{"compound": "HfZrSi2", "space_group": "Amm2", "system": "spin-orbit: if heavy", "method": "Ziman's formula (on r2SCAN's electron-phonon coupling, with PBEsol's spin-orbit correction)", "rise of the phonon-limited resistivity with temperature at 300 K in r2SCAN, with any correction for spin-orbit coupling [% per K]": 0.398}
{"compound": "tetragonal Na4AgAu", "space_group": "P4/mcc, No. 124", "system": "spin-orbit: if heavy", "method": "Ziman's formula (on r2SCAN's electron-phonon coupling, with PBEsol's spin-orbit correction)", "rise of the phonon-limited resistivity with temperature at 300 K in r2SCAN, with any correction for spin-orbit coupling [% per K]": 0.345}
{"compound": "rhombohedral MoOs3Si4", "space_group": "R3, No. 146", "system": "spin-orbit: if heavy", "method": "Ziman's formula (on r2SCAN's electron-phonon coupling, with PBEsol's spin-orbit correction)", "rise of the phonon-limited resistivity with temperature at 300 K in r2SCAN, with any correction for spin-orbit coupling [% per K]": 0.369}
{"compound": "rock-salt ThN", "system": "spin-orbit: if heavy", "method": "Ziman's formula (on r2SCAN's electron-phonon coupling, with PBEsol's spin-orbit correction)", "rise of the phonon-limited resistivity with temperature at 300 K in r2SCAN, with any correction for spin-orbit coupling [% per K]": 0.391}
{"compound": "Sc2BiS", "space_group": "R-3m", "method": "Ziman's formula (on r2SCAN's electron-phonon coupling, with PBEsol's spin-orbit correction)", "rise of the phonon-limited resistivity with temperature at 300 K in r2SCAN, with any correction for spin-orbit coupling [% per K]": 0.367}
{"compound": "rhombohedral Fe4Co3IrAl5Si3", "space_group": "R3m, No. 160", "system": "spin-orbit: if heavy", "method": "Ziman's formula (on r2SCAN's electron-phonon coupling, with PBEsol's spin-orbit correction)", "rise of the phonon-limited resistivity with temperature at 300 K in r2SCAN, with any correction for spin-orbit coupling [% per K]": 0.449}
{"compound": "hexagonal ScPt2Al", "space_group": "P63/mmc, No. 194", "system": "spin-orbit: if heavy", "method": "Ziman's formula (on r2SCAN's electron-phonon coupling, with PBEsol's spin-orbit correction)", "rise of the phonon-limited resistivity with temperature at 300 K in r2SCAN, with any correction for spin-orbit coupling [% per K]": 0.367}
{"compound": "tetragonal AcMg2Al2", "space_group": "I4/mmm, No. 139", "system": "spin-orbit: if heavy", "method": "Ziman's formula (on r2SCAN's electron-phonon coupling, with PBEsol's spin-orbit correction)", "rise of the phonon-limited resistivity with temperature at 300 K in r2SCAN, with any correction for spin-orbit coupling [% per K]": 0.370}
{"compound": "cubic Ta3Ru", "space_group": "Fm-3m, No. 225", "system": "spin-orbit: if heavy", "method": "Ziman's formula (on r2SCAN's electron-phonon coupling, with PBEsol's spin-orbit correction)", "rise of the phonon-limited resistivity with temperature at 300 K in r2SCAN, with any correction for spin-orbit coupling [% per K]": 0.364}
{"compound": "rhombohedral CsAu3In6", "space_group": "R-3m, No. 166", "system": "spin-orbit: if heavy", "method": "Ziman's formula (on r2SCAN's electron-phonon coupling, with PBEsol's spin-orbit correction)", "rise of the phonon-limited resistivity with temperature at 300 K in r2SCAN, with any correction for spin-orbit coupling [% per K]": 0.342}
{"compound": "Pt6SbAsTe2", "space_group": "R3m", "system": "spin-orbit: if heavy", "method": "Ziman's formula (on r2SCAN's electron-phonon coupling, with PBEsol's spin-orbit correction)", "rise of the phonon-limited resistivity with temperature at 300 K in r2SCAN, with any correction for spin-orbit coupling [% per K]": 0.345}
{"compound": "rhombohedral Pd3AuSb6Te2", "space_group": "R-3, No. 148", "method": "Ziman's formula (on r2SCAN's electron-phonon coupling, with PBEsol's spin-orbit correction)", "rise of the phonon-limited resistivity with temperature at 300 K in r2SCAN, with any correction for spin-orbit coupling [% per K]": 0.345}